Calculated properties

PBEsol run on BaSrLu2Se6 (Cm), on the lattice of BaSrSc2Se6 finished: lowest optical phonon frequency at Γ (imaginary shown as negative) = 48.88 cm-1, ε∞ (isotropic average) = 7.702, direction-averaged n(0) = 2.775
PBEsol run on HfTa2VC3 (R3m, rhombohedral) finished: lowest optical phonon frequency at Γ (imaginary shown as negative) = 59.16 cm-1, ab-plane electron-phonon resistivity at room temperature = 116.6 μΩ·cm, c-axis electron-phonon resistivity at room temperature = 95.08 μΩ·cm, EPC constant λ = 0.816, electron mean free path (EMFP) at room temperature = 1.783 nm
PET-OMat-S (machine-learned potential) run on Ti2Mo2C3 (C2/m), +1.5% biaxial strain in the (001) plane finished: lowest optical phonon frequency at Γ (imaginary shown as negative) = 172.4 cm-1
PET-OMAD-S (machine-learned potential) run on Pd4Se (P-421c, tetragonal) finished: lowest optical phonon frequency at Γ (imaginary shown as negative) = 59.29 cm-1
r2SCAN run on CoPdGe4 (R-3m, rhombohedral), under biaxial strain of -2% in the (0001) plane finished: lowest optical phonon frequency at Γ (imaginary shown as negative) = 61.86 cm-1
MACE-MPA-0 (machine-learned potential) run on Au2In2SnSb (P-4m2, tetragonal) finished: lowest optical phonon frequency at Γ (imaginary shown as negative) = 37.93 cm-1
PET-OMAD-S (machine-learned potential) run on Al3P2As (C222, orthorhombic) finished: lowest optical phonon frequency at Γ (imaginary shown as negative) = 94.00 cm-1, direction-averaged lattice contribution to the thermal conductivity at room temperature = 34.62 W/mK, orientation-averaged phonon thermal conductivity at room temperature for isotopically pure material = 34.62 W/mK
PBEsol run on MgYAu2Cd2 (P-3m1) finished: lowest optical phonon frequency at Γ (imaginary shown as negative) = 51.25 cm-1
r2SCAN run on Rb2TiCl6 (P-3m1, trigonal) finished: lowest optical phonon frequency at Γ (imaginary shown as negative) = 50.39 cm-1, ε∞ (isotropic average) = 3.213, direction-averaged n(0) = 1.792, optical birefringence (extraordinary minus ordinary) = -0.013
r2SCAN run on B4NAs3 (Amm2, orthorhombic) finished: lowest optical phonon frequency at Γ (imaginary shown as negative) = -250.7 cm-1
MACE-MPA-0 (machine-learned potential) run on Pb5S4Se (R3m), on the lattice of Hg5S4Se finished: lowest optical phonon frequency at Γ (imaginary shown as negative) = -42.14 cm-1
r2SCAN run on CrCo3 (Pm-3m, cubic) finished: lowest optical phonon frequency at Γ (imaginary shown as negative) = 189.2 cm-1
PBEsol run on Ra2LaFeO6 (Fm-3m, cubic) (remark: not the ground state) finished: lowest optical phonon frequency at Γ (imaginary shown as negative) = 84.97 cm-1
HSE06 run on Ga4C3 (R-3m), on the lattice of Al4C3 finished: lowest optical phonon frequency at Γ (imaginary shown as negative) = 98.42 cm-1
r2SCAN run on KBiZr2O6 (P4mm, tetragonal), in the KBiTi2O6 lattice finished: lowest optical phonon frequency at Γ (imaginary shown as negative) = -74.64 cm-1
PBEsol run on alpha-Sr2VO4 (I4/mmm, tetragonal), under biaxial strain of +3% in the (001) plane, other dimensions fixed finished: lowest optical phonon frequency at Γ (imaginary shown as negative) = 104.7 cm-1